Simulation summary

Q: What does r²SCAN give for a Zn atom (bonded to 4 O; 3.29 Å from the defect) at interstitial H (charge +1; as a hydroxyl; nearest metals Zn at 2.5 Å, Zn at 2.6 Å, In at 2.7 Å, In at 3.0 Å and Zn at 3.3 Å) in amorphous In-Ga-Zn-O (In:Ga:Zn = 5:1:6) (remark: not checked against measurements; a learned potential made the glass; without the cell's charged background, about 0.2 eV higher per unit of positive charge; with the core hole its sign may differ)?
A: The initial-state zinc 1s core-electron binding energy minus its mean value in the film without defects is 0.07 eV and the Zn 1s BE shift (initial state only, same atom, defective minus pristine) is 0.03 eV.

Task: estimate the r²SCAN result for a Zn atom (bonded to 4 O; 3.08 Å from the defect) at interstitial H (charge +1; as a hydroxyl; nearest metals Ga at 2.4 Å, Ga at 2.5 Å, Zn at 2.9 Å, Zn at 3.1 Å and Ga at 3.2 Å) in amorphous InGaZnO4 of low density (5.24 g/cm³) (remark: not checked against measurements; a learned potential made the glass; without the cell's charged background, about 0.2 eV higher per unit of positive charge; with the core hole its sign may differ).
Answer: initial-state zinc 1s core-electron binding energy minus its mean value in the film without defects 0.01 eV and Zn 1s BE shift (initial state only, same atom, defective minus pristine) 0.01 eV